First-principles data

Task: estimate the DFT (r2SCAN) result for the S interstitial (Sᵢ) in InGaZnO₄ in P2/m (ordered cations, minimum-energy point on the diffusion path) (remark: a rival form or path lies close; not checked against measurements).
Answer: relaxation volume in charge state +2 with the Fermi level at the valence band maximum 23.1 Å3 and defect relaxation volume in charge state +2 at EF = E_CBM 29.4 Å3

Task: estimate the r2SCAN+rVV10 result for the etch step (*O)2Si(CH3)2 + HF(g) + HF(g) → (*O)SiF(CH3)2 + *OH + HF(g) (HF breaking the Si-O back bond, with a second HF as the proton's relay) on amorphous SiO2 with 4.1 Si-CH3 per nm² (at the Si that starts bonded to O at 1.64, O at 1.65, C at 1.84 and C at 1.85 Å, whose 1.65 Å bond breaks, 1.45 nm² cell) (remark: may include the release of crowding strain; one patch of a glass that a learned potential made; one site of one small amorphous model).
Answer: vibrational zero-point energy of the separated products relative to that of the separated reactants 0.06 eV